Within r²SCAN, Sc$_{4}$Co$_{3}$Zn (#123) is found to have a states at the Fermi level per eV per atom of its element (Sc 3d) of 0.54, a states at the Fermi level per eV per atom of its element (Co 3d) of 0.31 and a states at the Fermi level per eV per atom of its element (Zn 3d) of 0.020.
Y$_{3}$Ag$_{2}$Zn$_{7}$ (#166) was studied in r²SCAN, where its states at the Fermi level per eV per atom of its element (Y 4d) equals 1.22, its states at the Fermi level per eV per atom of its element (Ag 4d) equals 0.050 and its states at the Fermi level per eV per atom of its element (Zn 3d) equals 0.012.
Within r²SCAN+rVV10, La$_{8}$GeBi$_{3}$Te$_{4}$ (#166) is found to have a states at the Fermi level per eV per atom of its element (La 5d) of 0.64, a states at the Fermi level per eV per atom of its element (La 4f) of 0.11, a states at the Fermi level per eV per atom of its element (Ge 4s) of 0.002, a states at the Fermi level per eV per atom of its element (Ge 4p) of 0.11, a states at the Fermi level per eV per atom of its element (Bi 6s) of 0.002 and a states at the Fermi level per eV per atom of its element (Bi 6p) of 0.094.
La$_{2}$Ir$_{4}$InGa$_{3}$ (#115) was studied in r²SCAN, where its states at the Fermi level per eV per atom of its element (Ga 4p) equals 0.26.